Computed values

formula  space group  theory  bulk modulus [GPa]
FePdNi2  I4/mmm  EAM (force field)  148
CoAg2Cu  Ama2  EAM (force field)  125